First-principles data

At the DD-PBE0 on HSE06 geometries level, Sn replacing Si complexed with Sn replacing Si in alpha-quartz silica (P3₂21) (charge -1, spin 1/2, about C1 symmetry, nucleus: Si with 4 O at 1.59 to 1.62 Å, 4.89 Å from the atom with the most spin) (remark: a lower, rearranged state exists) shows a net spin on the atom (in its Voronoi cell) of 0.005 electrons.